First-principles data

SiGe (F-43m) with Zn on 3.12% of the Si sites (7.3×10²⁰ cm⁻³), ordered alloy, periodic array of neutral dopants, at the undoped r2SCAN lattice, no spin-orbit coupling; TASK on r²SCAN geometries (remark: not checked against measurements); dopant-induced energy shift of the lowest-lying state split from the valence-band edge -0.719 eV; VBM spectral weight (lowest split component) 15 %; energy of the second-lowest VBM-derived level in the doped crystal relative to the undoped VBM 0.281 eV; share of the valence-band-edge spectral weight in the second-lowest split level 84 %
Ni2Si (space group No. 62), randomly placed F atoms on Ni sites, 6.2 defects per 100 lattice sites, i.e. 9% of the Ni sublattice; PBEsol (remark: many defects may have changed form on relaxing); smallest nearest-neighbour separation between fluorine atoms 2.19 Å; minimum F–Si nearest-neighbor distance 1.65 Å; minimum F–Ni nearest-neighbor distance 2.02 Å; smallest nearest-neighbour separation between silicon atoms 2.57 Å; minimum Si–Ni nearest-neighbor distance 2.18 Å; smallest nearest-neighbour separation between nickel atoms 2.38 Å
SiO2 (amorphous, surface OH: 4.1 nm⁻²), band of the Si-O stretch of O bonded to Hf and Si (the higher in wavenumber of 2 such; one mode per cell) at the reacting site after the step (O)2Hf(NEtMe)2* + H2O → (O)2Hf(NEtMe)(OH)* + HNEtMe (earlier: Hf(NEtMe)4 binds at O-H and loses NEtMe as HNEtMe, then the grafted group loses NEtMe as HNEtMe to another O-H), computational cell 1.5 nm² in area; PBEsol (remark: not checked against measurements; one small patch, and a learned potential made the glass; the product may have lower forms); IR intensity per cell with the field normal to the surface 100 km/mol
gas-phase dissociative ionization e⁻ + AlMe3(NMe3) → AlMe3⁺ + NMe3 + 2 e⁻; CCSD(T)//ωB97X-D3(BJ) (remark: not checked against measurements); thermochemical threshold at 0 K 10.22 eV
interstitial Al in amorphous La2O3, charge state +3, averaged over cells; DD-PBE0 on r²SCAN geometries (remark: not checked against measurements; a learned potential made the glass; may be too low, as a lower state was found; the glass settles at the lowest site, which raises the barrier; a lower path may be missing; a saddle is unconfirmed); activation barrier for moving 10 Å from the ground-state site 4.49 eV
surface reaction Ta(CH3O)5(NH2)* → Ta(CH3O)5* + NH2* on the N termination of ε-phase TaN(10-11); rev-vdW-DF2 (remark: this method missed its lab check); activation energy from the adsorbed reactant 0.32 eV
bare GaN(10-10) surface, reaction Mg(C5H5)2(g) → MgC5H5* + C5H5* (dissociative adsorption; MgC5H5 goes to the N atom and C5H5 to the Ga atom) at two top atoms that face each other across a trough (bare Ga and bare N), slab model with a 1.32 nm² lateral cell; r²SCAN+rVV10 (remark: crowded by its periodic images; the saddle covers only a later part of the step); transition-state Bader charge of the reacting Ga atom 1.60 e; transition-state Bader charge of the reacting N atom -1.77 e; transition-state Bader charge of the reacting Mg atom 1.71 e
3C-SiC (space group F-43m), Si on C's site, net spin 1 μB at charge +1 and 0 μB at charge 0; HSE06; trap level E_t − E_v (0/+1) 0.34 eV; trap depth E_c − E_t (0/+1) 1.89 eV
amorphous In-Zn oxide (In:Zn = 1:3), metal atom (of those within 4 Å) whose 1s level changes most at interstitial H (charge +1); r²SCAN (remark: such values missed their lab check; a learned potential made the glass; some sites include a lasting rearrangement of the glass); mean absolute ⁶⁷Zn quadrupolar coupling constant C_Q over 25 sites where that atom is Zn 26.8 MHz; lowest absolute value of C_Q(⁶⁷Zn) across 25 Zn-occupied sites 7.5 MHz; maximum magnitude of the ⁶⁷Zn quadrupolar coupling constant C_Q over 25 sites where that atom is Zn 56.5 MHz; 1σ spread in the magnitude of C_Q(⁶⁷Zn) across 25 Zn sites 14.5 MHz; site-averaged ⁶⁷Zn quadrupolar coupling magnitude abs(C_Q) over 5 sites bonded to 3 O 49.8 MHz; site-averaged ⁶⁷Zn quadrupolar coupling magnitude abs(C_Q) over 20 sites bonded to 4 O 21.1 MHz
amorphous Si3N4 with 4.3 NH2 and 4.3 NH per nm², band of the symmetric N-H stretch of NH2 bonded to Si (2 modes per cell) at the reacting site before the step N-H* + HfCl4 → N-HfCl3* + HCl, 1.2 nm² cell; r²SCAN+rVV10 (remark: one small patch, and a learned potential made the glass); mean internuclear distance r of the bonds taking part in the stretch 1.013 Å; Cartesian IFC between the bonded atoms in the bond direction 41.3 eV/Å²
NaCl-type AlN with 12.5% Ga and 12.5% Y substitution on the cation sublattice, 0 GPa, Al36Ga6Y6N48 quasirandom supercell, single configuration; r²SCAN+rVV10 (remark: not checked against measurements); a-axis lattice constant 4.201 Å
the reaction Hf(N(CH3)2)2(NH2)(Cp)* → Hf(N(CH3)2)2Cp(NH)* + H* on Hf/N-terminated HfN(100); harmonic transition-state theory on r²SCAN+rVV10//rev-vdW-DF2 (remark: the same calculation in rev-vdW-DF2 missed its lab check on barriers; the barrier may be too low, as DFT didn't follow the whole path); log10(k_1/s⁻¹), forward step, T = 200 °C 5.3; log10(k_1/s⁻¹), forward step, T = 300 °C 6.7; log10(k_1/s⁻¹), forward step, T = 400 °C 7.7; log10(k_rev/s⁻¹) at 300 °C, per site at unit coverages -1.9